Simulation summary

Crystal & Space group & Case & Theory & Remark & Result \\
\hline
gaseous Sn(OAc)2 & - & - & ωB97M-V//PBE0-D3(BJ) & - & ground-state spin multiplicity 1 \\
amorphous form of AlF$_3$ & - & reaction AlBr2* + F* + SiBr4(g) → AlBr3* + SiFBr3(g) at a top Al atom (originally bonded to 5 F), simulation cell with a 1.39 nm² cross-section parallel to the surface & HSE06-D3(BJ)//r2SCAN+rVV10 & not checked against measurements; a state may be metastable; one site of one small amorphous model & reaction energy of the ligand's uptake 0.54 eV \\
reaction TiOF(g) → TiF(g) + O(g) & - & - & CCSD(T)//ωB97X-D3(BJ) & not checked against measurements; some of this molecule's thresholds have a large triples correction & bond dissociation energy at 0 K 7.03 eV \\
InP (F-43m) with Se on 1.56% of the P sites (3.1×10²⁰ cm⁻³) & - & periodic array of neutral dopants, at the undoped r2SCAN+rVV10 lattice, no spin-orbit coupling & LAK on r2SCAN geometries & not checked against measurements & dopant scattering potential for electrons (rms matrix element times cell volume, between states 0.93 Å⁻¹ apart and 0.88 eV from the band edge) 100 eV Å³ \\
the gas-phase reaction [Zn(CF3)2]2 → 2 Zn(CF3)2 & - & - & a collision-limit estimate on ωB97M-V//PBE0-D3(BJ) & not checked against measurements; the dimer is a loose pair & log10 of an upper bound on the high-pressure rate constant in s⁻¹ (200 °C) 12.3 \\
pristine Au(111) & - & ordered monolayer of the thiol C6HF5S (R-SH → RS* + ½ H2, R = pentafluorophenyl), molecules packed at 3.92 per nm², 2 to a cell & r2SCAN+rVV10 on rev-vdW-DF2 geometries & this kind of calculation missed its lab check; without the metal adatoms that real thiolates bind; such changes were mostly too negative; without the herringbone reconstruction & change in work function on coating 0.38 eV \\
HF-assisted hydrolysis of the Si-F bond of SiH(SiH$_3$)$_2$-F (cluster model of halogen-etched Si) in water & - & extra explicit H2O: 3, etchant: 1 mol/L, pathway: direct, no adduct & ωB97M-V/SMD//B3LYP-D4 & this method missed its lab check & gas-phase electronic part of the Gibbs energy barrier at 25 °C 42.5 kJ/mol; continuum solvation part of the Gibbs energy barrier at 25 °C -32.7 kJ/mol; zero-point part of the Gibbs energy barrier at 25 °C 0.8 kJ/mol; thermal enthalpy part of the Gibbs energy barrier at 25 °C -2.7 kJ/mol; entropic (-TΔS) part of the Gibbs energy barrier at 25 °C 59.2 kJ/mol \\
Na1 O4 Pt3 & Pm$\bar{3}$n & cell and coordinates from the r²SCAN meta-GGA & r2SCAN + SOC & - & mean Fermi velocity 7.64 ×10⁵ m/s \\
a parallel bilayer of BN sliding from Ab Bc to Ab Ca stacking & - & sites lettered from the bottom, anions in capitals & rev-vdW-DF2 & the same calculation in r2SCAN+rVV10 missed its lab check; sensitive to the choice of valence shells & width of a shear domain wall (Frenkel-Kontorova model) 6.95 nm \\
CH$_2$C(OH)CHCO on Ru(0001) & - & - & rev-vdW-DF2 & - & shortest bond from adsorbate C to surface Ru 2.07 Å; shortest bond from adsorbate O to surface Ru 2.08 Å; longest C-C bond length within the adsorbate 1.46 Å; longest C-O bond length within the adsorbate 1.42 Å \\
amorphous multicomponent oxide with In, Ga and Zn cations in a mole ratio of 4:2:3 & - & Ga atom (bonded to 4 O; to 5 O without the defect; 3.45 Å from the defect) at interstitial H (charge -1; as a hydroxyl; nearest metals Ga at 2.4 Å, Zn at 2.6 Å, Zn at 2.8 Å, In at 2.9 Å and Ga at 3.0 Å) & LAK on r2SCAN geometries & such values missed their lab check; a learned potential made the glass; metals trap two of the electrons, and in HSE06 such forms are almost never as stable as charge +1 & quadrupole coupling C_Q of ⁷¹Ga -16.5 MHz \\
H$_3$O⁺-assisted cleavage of the Si–O bond by HF in water for the Si(OH)$_3$-OSi(OH)$_3$ cluster model of SiO$_2$ & - & microsolvated by 3 additional H2O, c(preassociated etchant) = 1 mol/L, associative path & LC-ωPBE-D3(BJ)/SMD//B3LYP-D4 & this method missed its lab check; the change with temperature is unreliable & log10 of the Eyring rate per bond in s⁻¹ (80 °C, 1 mol/L of preassociated etchant) 1.7 \\
the gas-phase dissociation Mo(C4H6)(CO)3⁺ → Mo(C4H6)(CO)2⁺ + CO & - & ligand: butadiene & ωB97M-V//ωB97X-D3(BJ) & not checked against measurements; far from the other functionals; a ground state's spin is unsure & dissociation energy at 0 K 1.47 eV \\
a 3-atom Mo cluster on bare cubic TaN(100), distorted & - & lowest form found, unreacted with the surface & RPBE & the same calculation in r2SCAN+rVV10 missed its lab check; rests on an intact structure that is metastable against reacting with the surface; a soft, vacancy-free slab, unlike the real crystal & binding energy per atom against isolated adatoms (positive if bound) 1.01 eV; energy to detach one atom as an isolated adatom 1.54 eV; energy per atom relative to the bulk metal 2.04 eV; binding energy per atom against free atoms (positive if bound) 3.61 eV \\
β-Si3N4(0001) with 6.0 NH2 and 6.0 NH per nm² & - & C atom (in C4H8O; bonded to 2 H and 2 C; one of 2 alike) of reacted butanal (turned into C4H10NO (with NH2 from the slab, on Si)), coverage 0.67 per nm² & HSE06 ΔSCF on r2SCAN+rVV10 geometries & its lab check passed, but had no case like this; other products may be lower & core-level C 1s binding energy (from the vacuum level of the adsorbate-free surface, calibrated to one measured line) 289.31 eV \\
Mo self-diffusion along the coincidence interface of Mo(110) with bcc Ta(110) & - & coincidence lattice with 9:8 surface cells, θ = 19.5°, ε(Ta) = 1.1%, 1.1% & RPBE & the same calculation in r2SCAN missed its lab check; an idealized interface; metastable, as the host can rebuild around the defect; an atom of the conductor has entered the other material & migration barrier of the Mo vacancy (along [-111]) 2.52 eV; migration barrier of the Mo vacancy (along [1-12]) 2.52 eV \\